DFT results

formula & space group & functional & charge gap of the paramagnetic DMFT solution [eV] & DMFT mass enhancement 1/Z & Sommerfeld parameter γ per f.u. in dynamical mean-field theory (DMFT) [mJ/(mol K²)] & largest equal-time local moment along one axis in DMFT [Bohr magnetons] & largest PM-state long-lived site magnetic moment along one axis calculated with DMFT [Bohr magnetons] \\
\hline
MgTi$_{5}$Ga$_{3}$ & P6$_{3}$/mcm & r²SCAN+DMFT at 600 K with a fixed double counting, paramagnetic & 0.0 & 1.20 & 22.5 & 1.63 & 0.20 \\
V$_{8}$N & P4$_{2}$/mnm & r²SCAN+DMFT at 600 K with a fixed double counting, paramagnetic & 0.0 & 1.25 & 25.1 & 1.84 & 0.19 \\